First-principles data

Calculations on the orthorhombic Fe5Ir (131) surface in Cmmm with DFT-r2SCAN yield a surface energy per unit area of 2.52 J/m^2.
With r2SCAN+rVV10, we obtain for the rock-salt lutetium monosulfide (100) surface in Fm-3m a surface energy per unit area of 0.85 J/m^2.
With DFT-r2SCAN, we obtain for the hexagonal Pd2HfGa (10-16) surface in P63/mmc a surface energy per unit area of 1.85 J/m^2.
With DFT-r2SCAN, we obtain for the (105) surface of Sc3GeSe2 in Immm a surface energy per unit area of 0.74 J/m^2.
Calculations on the tetragonal LaNiCuSn2 (112) surface in P4/nmm (no spin) with DFT-r2SCAN yield a surface energy per unit area of 1.08 J/m^2.
With DFT-r2SCAN, we obtain for the (10-10) surface of Dy2Fe14Al3 in R-3m a surface energy per unit area of 1.95 J/m^2.
With r2SCAN+rVV10, we obtain for the monoclinic AgTe2 (010) surface in C2/m (remark: perhaps lowered by a distortion) a surface energy per unit area of 0.34 J/m^2.
With DFT-r2SCAN, we obtain for the monoclinic Ni4SnGe3 (102) surface in P21/m (no spin) a surface energy per unit area of 1.32 J/m^2.
With r2SCAN+rVV10, we obtain for the tetragonal K4Zn3F10 (001) surface in I4/mmm a surface energy per unit area of 0.31 J/m^2.
With DFT-r2SCAN, we obtain for the hexagonal LaNiAs (11-20) surface in P63/mmc (no spin) a surface energy per unit area of 1.30 J/m^2.
With r2SCAN+rVV10, we obtain for the orthorhombic SrLaPt (010) surface in Pnma a surface energy per unit area of 0.74 J/m^2.
With DFT-r2SCAN, we obtain for the tetragonal silver(I) perrhenate (123) surface in I41/a a surface energy per unit area of 0.27 J/m^2.